First-principles data

Crystal; Space group; Case; lab value; Method; Result
RbCaScS3; P2_1/m; -; -; r²SCAN+rVV10; formation energy -2.1 eV/atom
TcO2; P4_2/mnm; -; -; r²SCAN; "spin polarisation of a current along its best direction 55 %; largest altermagnetic splitting 0.68 eV; mean altermagnetic splitting 0.136 eV; lead of the best altermagnetic order over the best other 2.6 meV per magnetic atom"
Ni3Ta7O19; P6_3/m; -; -; HSE06; calculated band gap 1.5 eV
MnFe2B4; Immm; -; -; r²SCAN; formation energy -0.3 eV/atom
MnCH3PO3·H2O; Pnma; -; -; HSE06; calculated least direct gap 5.20 eV
Mn2Rh2S5; Pca2_1; -; -; r²SCAN+U; formation energy -0.8 eV/atom
MnNb6O4; P4/mmm; -; -; PBEsol; "shear modulus 100 GPa; Young's modulus 261 GPa"
Ba2Sr5Ta4V2O21; R32; -; -; r²SCAN; volume 13 Å³/atom
LaCoC; P42/mmc; -; -; r²SCAN; net magnetic moment 0.0 μB/atom
In2HfGeTe6; P3; -; -; r²SCAN+rVV10; "density 6.39 g/cm³; energy above competing phases 22 meV/atom; cohesive energy 3.61 eV/atom"
Pb2TiO3; P4mm; -; -; r²SCAN+U+rVV10; calculated band gap 0.0 eV
ZrMnSb; F-43m; -; -; r²SCAN; formation energy -0.3 eV/atom
La4Co5Ru; C2; -; -; r²SCAN; net magnetic moment 0.0 μB/atom
NaTi(HF2)F4; P-1; -; -; r²SCAN; bulk modulus 14 GPa
CuHg3AlO5; P1; -; -; r²SCAN+rVV10; calculated band gap 1.0 eV
CaSO4; P-6; -; -; DD-r²SCANH; excess of the least direct gap over the band gap by DD-r2SCANH 0.04 eV
Cd2Sc2O5; Cmcm; -; -; r²SCAN; volume 12 Å³/atom
Li3In2Se4F; Cm; -; -; r²SCAN; "density 4.26 g/cm³; energy above competing phases 36 meV/atom; cohesive energy 3.49 eV/atom"
NiFeHfO5; P-1; -; -; r²SCAN+U; density 7.18 g/cm³
Ru3O8; P21/c; element: O; -; r²SCAN, initial state alone; "mean initial-state estimate of the O 1s binding energy 528.87 eV; range of the initial-state estimates of O 1s over the sites 0.43 eV"
NiZnP2; P-3m1; -; -; a learned potential, Reuss's bound at 300 K, on a structure that the potential relaxed and DFT didn't; Reuss bulk modulus at 300 K by a learned potential 111.7 GPa
ZnAl2TaS6; Cm; -; -; r²SCAN+rVV10; "density 4.45 g/cm³; energy above competing phases 25 meV/atom; cohesive energy 4.79 eV/atom; states at Fermi level 0.05 per eV per atom"
KCaGd2Y3O5Cl6; Cm; -; -; r²SCAN; formation energy -3.1 eV/atom
VO2(B); -; (001) face; VO2 (P21/c): work function = 4.81 eV; r²SCAN; work function 5.1 eV